When LaMg3Bi3 (P63/m) is calculated with r2SCAN+rVV10, the per-atom electron population of the occupied La(5d) states is 2.0, the per-atom electron population of the occupied La(4f) states is 0.2, the centroid of the occupied La 4f PDOS (E_VBM = 0) is -1.19 eV, the per-atom electron population of the occupied Bi(6s) states is 1.8, the centroid of the occupied Bi 6s PDOS (E_VBM = 0) is -10.57 eV and the per-atom electron population of the occupied Bi(6p) states is 4.5.

We ran r2SCAN+rVV10 on tetragonal Tl3InBr4 (I4/mmm) and found that its per-atom electron population of the occupied Tl(6s) states is 2.0, its centroid of the occupied Tl 6s PDOS (E_VBM = 0) is -4.63 eV, its per-atom electron population of the occupied Tl(6p) states is 0.8, its per-atom electron population of the occupied In(5s) states is 1.9, its centroid of the occupied In 5s PDOS (E_VBM = 0) is -2.97 eV and its per-atom electron population of the occupied In(5p) states is 0.8.

When BaSnV2O8 (C2/m) is calculated with DFT (r2SCAN), the per-atom electron population of the occupied V(3d) states is 2.9, the centroid of the occupied V 3d PDOS (E_VBM = 0) is -2.78 eV, the per-atom electron population of the occupied O(2p) states is 4.9 and the centroid of the occupied O 2p PDOS (E_VBM = 0) is -1.83 eV.

We ran r2SCAN+rVV10 on monoclinic C6H4N2Se (P21/c) and found that its per-atom electron population of the occupied Se(4p) states is 3.7 and its centroid of the occupied Se 4p PDOS (E_VBM = 0) is -2.79 eV.

When monoclinic Tl3TeS3 (C2/m) is calculated with r2SCAN+rVV10, the per-atom electron population of the occupied S(3p) states is 4.5 and the centroid of the occupied S 3p PDOS (EF = 0) is -2.77 eV.

When orthorhombic Sc2Ni2Cu (Immm) is calculated with DFT (r2SCAN), the per-atom electron population of the occupied Sc(3d) states is 1.9, the centroid of the occupied Sc 3d PDOS (EF = 0) is -2.16 eV, the per-atom electron population of the occupied Ni(3d) states is 8.9, the centroid of the occupied Ni 3d PDOS (EF = 0) is -2.12 eV, the per-atom electron population of the occupied Cu(3d) states is 9.7 and the centroid of the occupied Cu 3d PDOS (EF = 0) is -3.18 eV.

We ran DFT (r2SCAN) on NaAgP2O6 (C2/c) and found that its per-atom electron population of the occupied Ag(4d) states is 9.9, its centroid of the occupied Ag 4d PDOS (E_VBM = 0) is -1.10 eV, its per-atom electron population of the occupied P(3p) states is 1.1, its centroid of the occupied P 3p PDOS (E_VBM = 0) is -6.47 eV, its per-atom electron population of the occupied O(2p) states is 5.0 and its centroid of the occupied O 2p PDOS (E_VBM = 0) is -4.05 eV.

We ran DFT (r2SCAN) on orthorhombic GdOs2B2 (Fddd) and found that its per-atom electron population of the occupied Gd(5d) states is 1.9, its centroid of the occupied Gd 5d PDOS (EF = 0) is -2.89 eV, its per-atom electron population of the occupied Gd(4f) states is 7.1, its centroid of the occupied Gd 4f PDOS (EF = 0) is -4.94 eV, its per-atom electron population of the occupied Os(5d) states is 6.9 and its centroid of the occupied Os 5d PDOS (EF = 0) is -3.00 eV.

We ran r2SCAN+rVV10 on rhombohedral La8Ir3AsTe4 (R-3m) and found that its per-atom electron population of the occupied La(5d) states is 2.0, its centroid of the occupied La 5d PDOS (EF = 0) is -2.84 eV, its per-atom electron population of the occupied La(4f) states is 0.2, its centroid of the occupied La 4f PDOS (EF = 0) is -2.26 eV, its per-atom electron population of the occupied Ir(5d) states is 8.1 and its centroid of the occupied Ir 5d PDOS (EF = 0) is -2.56 eV.

When monoclinic Ga2TiO5 (C2/c) is calculated with DFT (r2SCAN), the per-atom electron population of the occupied O(2p) states is 4.9 and the centroid of the occupied O 2p PDOS (E_VBM = 0) is -2.33 eV.

We ran DFT (r2SCAN) on monoclinic ordered Ag2Te0.5Se0.5 (C2/c) and found that its per-atom electron population of the occupied Ag(4d) states is 9.9, its centroid of the occupied Ag 4d PDOS (EF = 0) is -4.31 eV, its per-atom electron population of the occupied Te(5s) states is 1.8, its centroid of the occupied Te 5s PDOS (EF = 0) is -11.74 eV, its per-atom electron population of the occupied Te(5p) states is 4.8 and its centroid of the occupied Te 5p PDOS (EF = 0) is -3.17 eV.

We ran DFT (r2SCAN) on monoclinic Nb9Te2S3 (P21/m) and found that its per-atom electron population of the occupied S(3p) states is 4.3 and its centroid of the occupied S 3p PDOS (EF = 0) is -5.79 eV.

We ran DFT (r2SCAN) on Ti12Zn3Sb (Pmmm) and found that its per-atom electron population of the occupied Sb(5p) states is 3.8 and its centroid of the occupied Sb 5p PDOS (EF = 0) is -4.20 eV.

We ran DFT (r2SCAN) on monoclinic AgCrZrS4 (Cm) and found that its per-atom electron population of the occupied Ag(4d) states is 9.8, its centroid of the occupied Ag 4d PDOS (E_VBM = 0) is -3.36 eV, its per-atom electron population of the occupied Cr(3d) states is 4.7, its centroid of the occupied Cr 3d PDOS (E_VBM = 0) is -2.30 eV, its per-atom electron population of the occupied Zr(4d) states is 2.6 and its per-atom electron population of the occupied S(3p) states is 4.7.

We ran DFT (r2SCAN) on orthorhombic YPt2Ge (Pnma) and found that its per-atom electron population of the occupied Y(4d) states is 2.0, its centroid of the occupied Y 4d PDOS (EF = 0) is -3.19 eV, its per-atom electron population of the occupied Pt(5d) states is 9.0, its centroid of the occupied Pt 5d PDOS (EF = 0) is -3.70 eV, its per-atom electron population of the occupied Ge(4s) states is 1.4 and its centroid of the occupied Ge 4s PDOS (EF = 0) is -9.90 eV.

When C28H24N8O10Zn (P-1) is calculated with r2SCAN+rVV10, the per-atom electron population of the occupied N(2p) states is 3.7, the centroid of the occupied N 2p PDOS (E_VBM = 0) is -5.51 eV, the per-atom electron population of the occupied H(1s) states is 0.6 and the centroid of the occupied H 1s PDOS (E_VBM = 0) is -7.33 eV.

We ran DFT (r2SCAN) on orthorhombic CaRh2Al8 (Pbam) and found that its per-atom electron population of the occupied Rh(4d) states is 8.5, its centroid of the occupied Rh 4d PDOS (EF = 0) is -3.72 eV, its per-atom electron population of the occupied Al(3p) states is 2.2 and its centroid of the occupied Al 3p PDOS (EF = 0) is -3.71 eV.

When monoclinic BaBe2(BO3)2 (C2/c) is calculated with DFT (r2SCAN), the per-atom electron population of the occupied Ba(5p) states is 5.9, the centroid of the occupied Ba 5p PDOS (E_VBM = 0) is -10.13 eV, the per-atom electron population of the occupied B(2p) states is 1.1, the centroid of the occupied B 2p PDOS (E_VBM = 0) is -4.42 eV, the per-atom electron population of the occupied O(2p) states is 5.0 and the centroid of the occupied O 2p PDOS (E_VBM = 0) is -2.79 eV.

When La2MnSnO6 (R-3) is calculated with r2SCAN+U, the per-atom electron population of the occupied Sn(5s) states is 0.6, the centroid of the occupied Sn 5s PDOS (E_VBM = 0) is -7.99 eV, the per-atom electron population of the occupied Sn(5p) states is 0.8, the centroid of the occupied Sn 5p PDOS (E_VBM = 0) is -5.45 eV, the per-atom electron population of the occupied O(2p) states is 5.0 and the centroid of the occupied O 2p PDOS (E_VBM = 0) is -3.71 eV.

We ran r2SCAN+U+rVV10 on trigonal CaAgMoCl6 (P-31c) and found that its per-atom electron population of the occupied Ag(4d) states is 9.9, its centroid of the occupied Ag 4d PDOS (E_VBM = 0) is -1.60 eV, its per-atom electron population of the occupied Mo(4d) states is 4.5, its centroid of the occupied Mo 4d PDOS (E_VBM = 0) is -2.89 eV, its per-atom electron population of the occupied Cl(3p) states is 5.6 and its centroid of the occupied Cl 3p PDOS (E_VBM = 0) is -2.70 eV.

We ran DFT (r2SCAN) on tetragonal LaCrAsO (P4/nmm) and found that its per-atom electron population of the occupied La(5d) states is 1.4, its centroid of the occupied La 5d PDOS (EF = 0) is -3.94 eV, its per-atom electron population of the occupied La(4f) states is 0.2, its centroid of the occupied La 4f PDOS (EF = 0) is -3.08 eV, its per-atom electron population of the occupied Cr(3d) states is 4.9 and its centroid of the occupied Cr 3d PDOS (EF = 0) is -1.91 eV.

When triclinic C15H26O3S (P1) is calculated with r2SCAN+rVV10, the per-atom electron population of the occupied C(2p) states is 3.0, the centroid of the occupied C 2p PDOS (E_VBM = 0) is -4.52 eV, the per-atom electron population of the occupied H(1s) states is 0.7, the centroid of the occupied H 1s PDOS (E_VBM = 0) is -4.95 eV, the per-atom electron population of the occupied O(2p) states is 4.8 and the centroid of the occupied O 2p PDOS (E_VBM = 0) is -3.32 eV.

When monoclinic Mg2SnTa2O8 (C2/c) is calculated with DFT (r2SCAN), the per-atom electron population of the occupied O(2p) states is 5.0 and the centroid of the occupied O 2p PDOS (E_VBM = 0) is -3.71 eV.

When triclinic La8Co3Pt (P1) is calculated with DFT (r2SCAN), the per-atom electron population of the occupied La(5d) states is 2.3, the centroid of the occupied La 5d PDOS (EF = 0) is -1.55 eV, the per-atom electron population of the occupied La(4f) states is 0.2, the centroid of the occupied La 4f PDOS (EF = 0) is -1.46 eV, the per-atom electron population of the occupied Co(3d) states is 7.9 and the centroid of the occupied Co 3d PDOS (EF = 0) is -1.70 eV.